The (100) surface of Rb2SiBrI5 [I4mm] (15.8 Å film) was studied in GGA-PBE (remark: doubtful: it includes the strain energy of another functional's geometry), where its γ$_{surf}$ equals 0.11 J m⁻².